DFT results

AuBr5La4(010) surface [C2/m], d_slab = 4.1 Å by HSE06 (remark: doubtful: the gap is so narrow that the bands may be crossed or inverted) => theoretical minimum direct energy gap 0.225 eV